Calculated properties

TaNbN2 (space group Imm2); PBE; bulk modulus: 326 GPa
Bi2 K1 Li1 O6 (space group R32), [11̄00] axis strained by -3%, remaining dimensions unchanged; HSE06@PBE; calculated smallest direct gap: 0.929 eV
Ge1 N4 O2 Si2 Ti1 (space group P1), -1% axial strain in the [010] direction; HSEsol; calculated band gap: 4.02 eV
Ga4PAs2Sb (space group P3m1); LDA; volume: 22.9 Å³/atom
rock-salt ScSe (space group Fm-3m); AM05; density of states within about 0.2 eV of the Fermi level: 0.594 states/eV per atom; mean Fermi velocity: 6.670 10⁵ m/s
Cd3 Mg1 S6 Zn2 (space group P3m1); GLLB-SC; hole mass (harmonic mean over directions): 0.551 m_e
CdZnTe2 (space group P3m1), at 3 GPa; PBE; volume: 31.0 Å³/atom
CdZnS2 (space group P3m1); PBE; lowest optical phonon at the zone centre (negative if imaginary): 53.13 cm⁻¹; mean electronic relative permittivity: 6.034
Sb2 Sr1 Zn2 (space group P3̄m1), -1.5% axial strain in the [112̄0] direction; PBEsol; density of states within about 0.2 eV of the Fermi level: 0.040 states/eV per atom; energy relative to the unstrained cell: 1.480 meV/atom; uniaxial stress, positive in tension: -1.143 GPa
CdSnH3F3 (space group Pmmm); SevenNet-l3i5 (machine-learned potential) (remark: without LO-TO splitting); highest zone-center phonon: 1589 cm-1
Cu3 Pt1 (space group Pm3̄m), same cell size and shape as PtNi₃; r2SCAN; density of states within about 0.2 eV of the Fermi level: 0.393 states/eV per atom
ordered Sn₀.₇₅Ge₀.₂₅O₂ (space group C2/m), (010)-plane biaxial strain: +3%; LDA; electron effective mass: 0.15 m_e